DFT results

Within r2SCAN meta-GGA, the (11-20) surface of Y2TeS in R3m (4.0 Å film) is found to have an average nearest-neighbour interatomic distance of 2.713 Å, an extent of the slab's atomic coordinates along the surface normal of 3.215 Å and a minimum atomic pair distance r<sub>min</sub> of 2.608 Å. The (001) surface of SrOsO3 in C2/m (12.3 Å film) was studied in r2SCAN meta-GGA, where its average nearest-neighbour interatomic distance equals 1.996 Å, its extent of the slab's atomic coordinates along the surface normal equals 10.87 Å and its minimum atomic pair distance r<sub>min</sub> equals 1.733 Å. The (010) surface of HfPtSi in P21/m (7.8 Å film) was studied in r2SCAN meta-GGA, where its average nearest-neighbour interatomic distance equals 2.530 Å, its extent of the slab's atomic coordinates along the surface normal equals 6.263 Å and its minimum atomic pair distance r<sub>min</sub> equals 2.384 Å. Within r2SCAN meta-GGA, the (100) surface of ScZrSi in P4/nmm (d<sub>slab</sub> = 8.0 Å) is found to have an average nearest-neighbour interatomic distance of 2.740 Å, an extent of the slab's atomic coordinates along the surface normal of 6.302 Å and a minimum atomic pair distance r<sub>min</sub> of 2.710 Å. The (110) surface of MgCu<sub>5</sub> in C2/m (d<sub>slab</sub> = 10.0 Å) was studied in r2SCAN meta-GGA, where its average nearest-neighbour interatomic distance equals 2.464 Å, its extent of the slab's atomic coordinates along the surface normal equals 8.583 Å and its minimum atomic pair distance r<sub>min</sub> equals 2.401 Å. The (010) surface of SrAgBi in Pnma (d<sub>slab</sub> = 9.9 Å) was studied in GGA-PBEsol, where its average nearest-neighbour interatomic distance equals 2.977 Å, its extent of the slab's atomic coordinates along the surface normal equals 7.678 Å and its minimum atomic pair distance r<sub>min</sub> equals 2.871 Å. Within r2SCAN meta-GGA, the (110) surface of YbPtSb in F-43m (11.5 Å film) is found to have an average nearest-neighbour interatomic distance of 2.759 Å, an extent of the slab's atomic coordinates along the surface normal of 9.476 Å and a minimum atomic pair distance r<sub>min</sub> of 2.697 Å. The (100) surface of CoCuAl in P21/m (11.5 Å film) was studied in r2SCAN meta-GGA, where its average nearest-neighbour interatomic distance equals 2.458 Å, its extent of the slab's atomic coordinates along the surface normal equals 10.46 Å and its minimum atomic pair distance r<sub>min</sub> equals 2.417 Å. The (110) surface of ordered RuGe<sub>0.25</sub>Si<sub>0.75</sub> in P4/mmm (d<sub>slab</sub> = 4.1 Å) was studied in r2SCAN meta-GGA, where its average nearest-neighbour interatomic distance equals 2.451 Å, its extent of the slab's atomic coordinates along the surface normal equals 2.272 Å and its minimum atomic pair distance r<sub>min</sub> equals 2.429 Å. Within HSE06 hybrid DFT, the (010) surface of Ca<sub>2</sub>MgS<sub>3</sub> in Immm (d<sub>slab</sub> = 13.8 Å) is found to have an average nearest-neighbour interatomic distance of 2.691 Å, an extent of the slab's atomic coordinates along the surface normal of 11.23 Å and a minimum atomic pair distance r<sub>min</sub> of 2.569 Å. Within r2SCAN meta-GGA, the (10-10) surface of CaMgCu in P-62m (d<sub>slab</sub> = 13.0 Å) is found to have an average nearest-neighbour interatomic distance of 2.847 Å, an extent of the slab's atomic coordinates along the surface normal of 11.86 Å and a minimum atomic pair distance r<sub>min</sub> of 2.719 Å. The (010) surface of Co<sub>6</sub>Ga<sub>5</sub>Al in Cmmm (d<sub>slab</sub> = 6.0 Å) was studied in r2SCAN meta-GGA, where its average nearest-neighbour interatomic distance equals 2.423 Å, its extent of the slab's atomic coordinates along the surface normal equals 4.310 Å and its minimum atomic pair distance r<sub>min</sub> equals 2.381 Å.